- aqueous Ge-O scission with F⁻ as the etching species (Ge(OH)3-OGeH3 cluster for GeO2), 3 additional explicit water molecules, 1 M etchant, associative mechanism: PBE0-D3(BJ)/SMD//B3LYP-D4 (remark: this method missed its lab check) Gibbs energy of the product complex relative to the separated reactants (25 °C) 27.6 kJ/mol
- aqueous-phase Ta–O bond scission in the Ta2O5 cluster model TaO(OH)2-OTaO(OH)2 by CH3COOH, 3 extra explicit H2O, [etchant] = 1 M, incoming ligand coordinates to the metal first: LC-ωPBE-D3(BJ)/SMD//B3LYP-D4 (remark: this method missed its lab check; includes the metal's uptake of water; the metal may hold too few waters; forms with a further bridge, which can be much lower, were left out) Gibbs energy of the product complex relative to the separated reactants (25 °C) -59.4 kJ/mol
- aqueous-phase Si–O bond scission in the SiO2 cluster model SiF3-OSiH3 by HF in the presence of HCl, microsolvated by 3 additional H2O, c(preassociated etchant) = 1 mol/L, associative path: ωB97M-V/C-PCM//B3LYP-D4 (remark: this method missed its lab check) Gibbs energy of the product complex relative to the separated reactants (25 °C) 34.4 kJ/mol
- aqueous-phase reaction of OH⁻ with SiH(SiH3)2-SiH3 (Si cluster model) that breaks the Si-Si bond, 3 additional explicit water molecules, 1 M etchant, associative mechanism: ωB97M-V/SMD//B3LYP-D4 (remark: this method missed its lab check) Gibbs energy of the product complex relative to the separated reactants (25 °C) -62.5 kJ/mol
- breaking of the In-Sb bond in a cluster model of InSb, InCl2(H2O)-SbH2, on reaction with H3PO4 in the aqueous phase, 3 extra explicit H2O, [etchant] = 1 M, incoming ligand coordinates to the metal first: r2SCAN-D4/SMD//B3LYP-D4 (remark: this method missed its lab check; includes the metal's uptake of water; the metal may hold too few waters) Gibbs energy of the product complex relative to the separated reactants (25 °C) 38.4 kJ/mol
- aqueous hydrolysis of the silicon model compound Si(SiH3)2(OH)-SiH3 at the Si-Si bond, in neat water with 4 additional explicit waters, associative route: PBE0-D3(BJ)/SMD//B3LYP-D4 (remark: this method missed its lab check) Gibbs energy of the product complex relative to the separated reactants (25 °C) -51.3 kJ/mol
- aqueous cleavage of the Ge-N bond of Ge(OH)3-NHGeH3 (a cluster model of germanium oxynitride) by HF2⁻, 3 additional explicit water molecules, 1 M etchant, associative mechanism: ωB97M-V/SMD//B3LYP-D4 (remark: this method missed its lab check) Gibbs energy of the product complex relative to the separated reactants (25 °C) -28.0 kJ/mol
- Si–O bond scission in Si(OSiH3)(OH)F-OSiH3, a molecular model of SiO2, via acidic hydrolysis with H3O⁺ in water, 3 additional explicit water molecules, 1 M etchant, associative mechanism: PBE0-D3(BJ)/SMD//B3LYP-D4 (remark: this method missed its lab check; probably too high, as the hydronium must stay beside the bond) Gibbs energy of the product complex relative to the separated reactants (25 °C) 44.2 kJ/mol
- aqueous reaction Si(NHSiH3)(OSiH3)(OH)-NHSiH3 + H3O⁺ (acid hydrolysis of the Si-N bond, silicon oxynitride cluster model), 3 additional explicit water molecules, 1 M etchant, associative mechanism: r2SCAN-D4/SMD//B3LYP-D4 (remark: this method missed its lab check) Gibbs energy of the product complex relative to the separated reactants (25 °C) -28.7 kJ/mol
- the aqueous cleavage of the Si-N bond of Si(NH2)3-NH2 (a cluster model of silicon nitride) by acid hydrolysis with H3O⁺, 3 further explicit waters, etchant at 1 mol/L, associative path: r2SCAN-D4/SMD//B3LYP-D4 (remark: this method missed its lab check) Gibbs energy of the product complex relative to the separated reactants (25 °C) -144.0 kJ/mol
- the aqueous cleavage of the Ge-O bond of GeCl(OH)2-OGeH3 (a cluster model of GeO2) by HF2⁻, 3 further explicit waters, etchant at 1 mol/L, associative path: LC-ωPBE-D3(BJ)/SMD//B3LYP-D4 (remark: this method missed its lab check) Gibbs energy of the product complex relative to the separated reactants (25 °C) 1.7 kJ/mol
- the aqueous cleavage of the Ge-Sn bond of GeH2(OH)-SnH3 (a cluster model of GeSn) by HF, 3 further explicit waters, etchant at 1 mol/L, associative path: ωB97M-V/C-PCM//B3LYP-D4 (remark: this method missed its lab check) Gibbs energy of the product complex relative to the separated reactants (25 °C) 16.5 kJ/mol
- aqueous Si–N bond cleavage in Si(NH2)2F-N(SiH3)2 (Si3N4 cluster model) by H2O with the assistance of H3PO4, 3 additional explicit water molecules, 1 M etchant, associative mechanism: r2SCAN-D4/SMD//B3LYP-D4 (remark: this method missed its lab check) Gibbs energy of the product complex relative to the separated reactants (25 °C) -90.4 kJ/mol
- the aqueous cleavage of the Ge-Si bond of Ge(OSiH3)3-SiH3 (a cluster model of SiGe under its native oxide) by HF2⁻, 3 further explicit waters, etchant at 1 mol/L, associative path: r2SCAN-D4/SMD//B3LYP-D4 (remark: this method missed its lab check) Gibbs energy of the product complex relative to the separated reactants (25 °C) -28.5 kJ/mol
- ethylenediamine-assisted hydrolysis of the Si–Si bond in the silicon cluster model SiH(SiH3)2-SiH3 in aqueous solution, 3 additional explicit water molecules, 1 M etchant, associative mechanism: r2SCAN-D4/SMD//B3LYP-D4 (remark: this method missed its lab check) Gibbs energy of the product complex relative to the separated reactants (25 °C) -30.3 kJ/mol
- H2SO4-facilitated water attack on cluster-modeled SiO2 (Si(OSiH3)2F-OSiH3) with Si-O bond rupture in an aqueous medium, microsolvated by 3 additional H2O, c(preassociated etchant) = 1 mol/L, associative path: ωB97M-V/SMD//B3LYP-D4 (remark: this method missed its lab check) Gibbs energy of the product complex relative to the separated reactants (25 °C) 43.3 kJ/mol